DD-PBE0 on HSE06 geometries run on InGaZnO4 in P2/m, Li on Zn's site, Ga and Zn ordered in rows, charge +1, spin 1, about C1 symmetry, nucleus: Li with 5 O at 1.90 to 2.30 Å, part of the defect, 1.97 Å from the atom with the most spin finished: isotropic ⁷Li hyperfine coupling a = -3.19 MHz, axial ⁷Li hyperfine coupling b (A∥ = a + 2b) = 1.46 MHz, quadrupole coupling eQVzz/h of ⁷Li = -0.14 MHz, net spin on the atom (in its Voronoi cell) = -0.010 electrons
HSE06 hybrid DFT run on alpha-gallium nitride, Li incorporated on the Ga sublattice (Li_Ga), charge 0, spin 1, about Cs symmetry, nucleus: Li with 4 N at 1.91 to 2.33 Å, part of the defect, 2.25 Å from the atom with the most spin finished: isotropic ⁷Li hyperfine coupling a = -6.61 MHz, axial ⁷Li hyperfine coupling b (A∥ = a + 2b) = -1.49 MHz, quadrupole coupling eQVzz/h of ⁷Li = 0.42 MHz, field-gradient asymmetry η = 0.42, net spin on the atom (in its Voronoi cell) = 0.058 electrons, net s spin on the atom (in its PAW sphere) = -0.001 electrons
DD-PBE0 on HSE06 geometries run on monoclinic hafnium oxide, Li interstitial defect (Li_i), charge 0, spin 1/2, about C1 symmetry, nucleus: Li with 5 O at 1.82 to 2.11 Å and 2 Hf at 2.43 to 2.60 Å, part of the defect, 2.43 Å from the atom with the most spin (remark: this charge is never the stable one) finished: isotropic ⁷Li hyperfine coupling a = 0.55 MHz, axial ⁷Li hyperfine coupling b (A∥ = a + 2b) = 0.79 MHz, quadrupole coupling eQVzz/h of ⁷Li = -0.29 MHz, net spin on the atom (in its Voronoi cell) = 0.008 electrons